First-principles data

formula, system, method, remark, Zn 1s BE shift (initial state only) vs. mean Zn BE of the defect-free film [eV], "Zn 1s binding energy shift without final-state effects, relative to the same atom in the absence of the defect [eV]"
amorphous In-Ga-Zn-O (In:Ga:Zn = 1:1:2), "Zn atom (bonded to 3 O and 1 H; to 4 O without the defect; 1.71 Å from the defect) at an O vacancy holding one H (charge -1; as H on metal; the missing O was bonded to 1 Ga and 2 Zn; nearest metals Ga at 1.8 Å, Zn at 2.0 Å, Zn at 2.6 Å, Zn at 3.2 Å and Zn at 3.7 Å)", DFT-r2SCAN, "not checked against measurements; a learned potential made the glass; it may ionize in a larger cell; metals trap two of the electrons, and in HSE06 such forms are almost never as stable as charge +1; includes a lasting rearrangement of the glass; without the cell's charged background, about 0.2 eV higher per unit of positive charge; with the core hole its sign may differ", 0.60, 1.00
amorphous In-Ga-Zn oxide (In:Ga:Zn = 1:3:6), "Zn atom (bonded to 4 O; 3.78 Å from the defect) at an O vacancy holding two H (charge 0; as two H on metals; the missing O was bonded to 1 Ga and 3 Zn; nearest metals Ga at 1.9 Å, Zn at 2.0 Å, Zn at 2.0 Å, Zn at 2.3 Å and Ga at 3.4 Å)", DFT-r2SCAN, not checked against measurements; a learned potential made the glass; with the core hole its sign may differ, -0.32, -0.07
"gallium zinc oxide (amorphous, 1 Ga per 5 Zn)", "Zn atom (bonded to 4 O; to 5 O without the defect; 3.09 Å from the defect) at interstitial H (charge +1; as a hydroxyl; nearest metals Zn at 2.4 Å, Zn at 2.4 Å, Zn at 2.6 Å, Zn at 2.8 Å and Zn at 2.8 Å)", DFT-r2SCAN, "not checked against measurements; a learned potential made the glass; includes a lasting rearrangement of the glass; without the cell's charged background, about 0.2 eV higher per unit of positive charge; with the core hole its sign may differ", 0.54, 0.15
"indium zinc oxide (amorphous, 1 In per 3 Zn)", "Zn atom (bonded to 4 O; 3.87 Å from the defect) at interstitial H (charge -1; as a hydroxyl; nearest metals Zn at 2.6 Å, In at 2.7 Å, In at 2.8 Å, Zn at 2.9 Å and Zn at 2.9 Å)", DFT-r2SCAN, "not checked against measurements; a learned potential made the glass; it may ionize in a larger cell; metals trap two of the electrons, and in HSE06 such forms are almost never as stable as charge +1; without the cell's charged background, about 0.2 eV higher per unit of positive charge; with the core hole its sign may differ", -0.21, -0.01